Calculated properties

- carbon dioxide-III in Cmce: HSE06+D3 conduction-band effective mass 0.71 m_0
- CdH12TeO9 in R3, at p = 3 GPa: PBEsol+U (remark: doubtful: the result may owe much to the strain of another method's geometry) conduction-band effective mass 1.48 m_0
- NaBiTi2O6 in R3, +2.4% biaxial strain in the (0001) plane: DFT-LDA conduction-band effective mass 0.85 m_0
- potassium tantalum oxide in Pm-3m, (110) in-plane biaxial strain of -0.5%: r2SCAN-L conduction-band effective mass 0.42 m_0 [experiment: unstrained KTaO3 (perovskite, Pm-3m): electron mass 0.8 m_e (density-of-states, Seebeck coefficient)]
- CIP in Pmmn: TASK conduction-band effective mass 1.05 m_0
- 1T-platinum(IV) sulfide in P-3m1, (10-10) in-plane biaxial strain of +1%: HSE06+D3 (remark: doubtful) conduction-band effective mass 0.32 m_0
- SnPbS2 in Amm2, (001) in-plane biaxial strain of +2%: r²SCAN (remark: doubtful: the k-points may have missed a band edge, or a crossing of bands) conduction-band effective mass 0.22 m_0
- Al2GaInCu4S8 in Amm2, uniaxially strained by +2% along [100], zero transverse strain: GGA-PBEsol conduction-band effective mass 0.15 m_0